Task: estimate the PBEsol result for delta-Pd2Al3.
Answer: intrinsic resistivity at 300 K 6.4 μΩ·cm